Simulation summary

* cubic RbAu in Fm-3m, #225: HSE06 HSE06 hole complexity factor 11.9, mh* in the lightest direction (HSE06) 0.77 mₑ, largest principal hole effective mass (HSE06) 0.77 mₑ, smallest HSE06 direct gap between the top two valence bands near the band edge 1.26 eV, assured hole Fermi surface complexity factor (HSE06) 11.9, assured valence-band density of states effective mass at the HSE06 level 4.02 mₑ
* rhombohedral ZnAlAsSe in R3m, #160: HSE06 HSE06 hole complexity factor 1.1, mh* in the lightest direction (HSE06) 0.37 mₑ, largest principal hole effective mass (HSE06) 1.50 mₑ, smallest HSE06 direct gap between the top two valence bands near the band edge 0.08 eV, assured hole Fermi surface complexity factor (HSE06) 1.1, assured valence-band density of states effective mass at the HSE06 level 0.52 mₑ
* chalcopyrite AgAlSe2 in I-42d, #122, carriers: both: HSE06 HSE06 hole complexity factor 1.1, assured hole Fermi surface complexity factor (HSE06) 1.1, smallest HSE06 direct gap between the top two valence bands near the band edge 0.19 eV, average effective mass of the heavier carrier (HSE06) 0.93 mₑ
* HgZn3Te4 in I-42m, carriers: both: HSE06 HSE06 hole complexity factor 1.1, assured hole Fermi surface complexity factor (HSE06) 1.1, smallest HSE06 direct gap between the top two valence bands near the band edge 0.04 eV, average effective mass of the heavier carrier (HSE06) 0.45 mₑ
* monoclinic BaSnO2 in Cc, #9: HSE06 HSE06 hole complexity factor 2.0, mh* in the lightest direction (HSE06) 0.46 mₑ, largest principal hole effective mass (HSE06) 1.63 mₑ, smallest HSE06 direct gap between the top two valence bands near the band edge 2.07 eV, assured hole Fermi surface complexity factor (HSE06) 2.0, assured valence-band density of states effective mass at the HSE06 level 1.07 mₑ
* rhombohedral AlSi2P in R3m, #160: HSE06 HSE06 hole complexity factor 2.2, mh* in the lightest direction (HSE06) 0.34 mₑ, largest principal hole effective mass (HSE06) 1.86 mₑ, smallest HSE06 direct gap between the top two valence bands near the band edge 0.03 eV, assured hole Fermi surface complexity factor (HSE06) 2.2, assured valence-band density of states effective mass at the HSE06 level 0.79 mₑ
* TlF in P-3m1: HSE06 HSE06 hole complexity factor 8.5, mh* in the lightest direction (HSE06) 1.69 mₑ, largest principal hole effective mass (HSE06) 4.05 mₑ, smallest HSE06 direct gap between the top two valence bands near the band edge 0.58 eV, assured hole Fermi surface complexity factor (HSE06) 8.5, assured valence-band density of states effective mass at the HSE06 level 11.53 mₑ
* tetragonal HgZnBe2Te4 in I-4, #82: HSE06 HSE06 hole complexity factor 0.9, mh* in the lightest direction (HSE06) 0.43 mₑ, largest principal hole effective mass (HSE06) 0.46 mₑ, smallest HSE06 direct gap between the top two valence bands near the band edge 0.04 eV, assured hole Fermi surface complexity factor (HSE06) 0.9, assured valence-band density of states effective mass at the HSE06 level 0.42 mₑ
* chalcopyrite MgGeAs2: HSE06 HSE06 hole complexity factor 0.9, mh* in the lightest direction (HSE06) 0.21 mₑ, largest principal hole effective mass (HSE06) 0.48 mₑ, smallest HSE06 direct gap between the top two valence bands near the band edge 0.13 eV, assured hole Fermi surface complexity factor (HSE06) 0.9, assured valence-band density of states effective mass at the HSE06 level 0.31 mₑ
* CaGa2N2 in P63/mmc: HSE06 HSE06 hole complexity factor 2.4, mh* in the lightest direction (HSE06) 0.16 mₑ, largest principal hole effective mass (HSE06) 1.61 mₑ, smallest HSE06 direct gap between the top two valence bands near the band edge 1.12 eV, assured hole Fermi surface complexity factor (HSE06) 2.4, assured valence-band density of states effective mass at the HSE06 level 0.72 mₑ
* alpha-Mg3As2: HSE06 HSE06 hole complexity factor 1.9, mh* in the lightest direction (HSE06) 1.12 mₑ, largest principal hole effective mass (HSE06) 1.12 mₑ, smallest HSE06 direct gap between the top two valence bands near the band edge 0.00 eV, assured hole Fermi surface complexity factor (HSE06) 1.9, assured valence-band density of states effective mass at the HSE06 level 1.70 mₑ
* trigonal CsK2P in P-3m1, #164: HSE06 HSE06 hole complexity factor 3.4, mh* in the lightest direction (HSE06) 3.72 mₑ, largest principal hole effective mass (HSE06) 5.17 mₑ, smallest HSE06 direct gap between the top two valence bands near the band edge 0.02 eV, assured hole Fermi surface complexity factor (HSE06) 3.4, assured valence-band density of states effective mass at the HSE06 level 9.20 mₑ
* cubic GeTe in Fm-3m, #225: HSE06 HSE06 hole complexity factor 9.1, mh* in the lightest direction (HSE06) 0.04 mₑ, largest principal hole effective mass (HSE06) 0.04 mₑ, smallest HSE06 direct gap between the top two valence bands near the band edge 1.33 eV, assured hole Fermi surface complexity factor (HSE06) 8.9, assured valence-band density of states effective mass at the HSE06 level 0.14 mₑ
* PbFCl-type ZrOS: HSE06 HSE06 hole complexity factor 1.0, mh* in the lightest direction (HSE06) 0.48 mₑ, largest principal hole effective mass (HSE06) 1.17 mₑ, smallest HSE06 direct gap between the top two valence bands near the band edge 0.11 eV, assured hole Fermi surface complexity factor (HSE06) 1.0, assured valence-band density of states effective mass at the HSE06 level 0.61 mₑ
* trigonal Ag2MgTe2 in P-3m1, #164: HSE06 HSE06 hole complexity factor 3.4, mh* in the lightest direction (HSE06) 0.43 mₑ, largest principal hole effective mass (HSE06) 1.20 mₑ, smallest HSE06 direct gap between the top two valence bands near the band edge 0.12 eV, assured hole Fermi surface complexity factor (HSE06) 3.4, assured valence-band density of states effective mass at the HSE06 level 1.70 mₑ
* tetragonal HgAl2Te4 in I-4, #82, carriers: both: HSE06 HSE06 hole complexity factor 0.7, assured hole Fermi surface complexity factor (HSE06) 0.7, smallest HSE06 direct gap between the top two valence bands near the band edge 0.11 eV, average effective mass of the heavier carrier (HSE06) 0.50 mₑ
* Zn3InPTe3 in R3m, carriers: both: HSE06 HSE06 hole complexity factor 1.3, assured hole Fermi surface complexity factor (HSE06) 1.3, smallest HSE06 direct gap between the top two valence bands near the band edge 0.10 eV, average effective mass of the heavier carrier (HSE06) 0.39 mₑ
* tetragonal ZnAl2SnN4 in P-42m, #111: HSE06 HSE06 hole complexity factor 2.9, mh* in the lightest direction (HSE06) 0.99 mₑ, largest principal hole effective mass (HSE06) 1.29 mₑ, smallest HSE06 direct gap between the top two valence bands near the band edge 0.01 eV, assured hole Fermi surface complexity factor (HSE06) 2.9, assured valence-band density of states effective mass at the HSE06 level 2.16 mₑ
* tetragonal Al2BiP in I-42d, #122: HSE06 HSE06 hole complexity factor 0.9, mh* in the lightest direction (HSE06) 0.35 mₑ, largest principal hole effective mass (HSE06) 0.75 mₑ, smallest HSE06 direct gap between the top two valence bands near the band edge 0.08 eV, assured hole Fermi surface complexity factor (HSE06) 0.9, assured valence-band density of states effective mass at the HSE06 level 0.51 mₑ
* hexagonal ZrNH in P-62m, #189: HSE06 HSE06 hole complexity factor 1.1, mh* in the lightest direction (HSE06) 0.53 mₑ, largest principal hole effective mass (HSE06) 0.70 mₑ, smallest HSE06 direct gap between the top two valence bands near the band edge 0.00 eV, assured hole Fermi surface complexity factor (HSE06) 1.0, assured valence-band density of states effective mass at the HSE06 level 0.59 mₑ
* Sr6PbFe4O10Br4Cl2 in Pmm2: HSE06 (remark: without spin-orbit coupling) HSE06 hole complexity factor 1.3, mh* in the lightest direction (HSE06) 0.67 mₑ, smallest HSE06 direct gap between the top two valence bands near the band edge 0.37 eV, assured hole Fermi surface complexity factor (HSE06) 1.3, assured valence-band density of states effective mass at the HSE06 level 1.63 mₑ
* hexagonal ordered W0.5Mo0.5N2 in P-6m2, #187: HSE06 HSE06 hole complexity factor 1.0, mh* in the lightest direction (HSE06) 0.35 mₑ, largest principal hole effective mass (HSE06) 0.56 mₑ, smallest HSE06 direct gap between the top two valence bands near the band edge 0.20 eV, assured hole Fermi surface complexity factor (HSE06) 1.0, assured valence-band density of states effective mass at the HSE06 level 0.40 mₑ
* hexagonal CsAgTe in P63/mmc, #194, carriers: both: HSE06 HSE06 hole complexity factor 2.1, assured hole Fermi surface complexity factor (HSE06) 2.1, smallest HSE06 direct gap between the top two valence bands near the band edge 0.00 eV, average effective mass of the heavier carrier (HSE06) 0.24 mₑ
* tetragonal Cd2SnSiAs4 in I-4, #82: HSE06 HSE06 hole complexity factor 1.1, mh* in the lightest direction (HSE06) 0.34 mₑ, largest principal hole effective mass (HSE06) 0.52 mₑ, smallest HSE06 direct gap between the top two valence bands near the band edge 0.08 eV, assured hole Fermi surface complexity factor (HSE06) 1.1, assured valence-band density of states effective mass at the HSE06 level 0.46 mₑ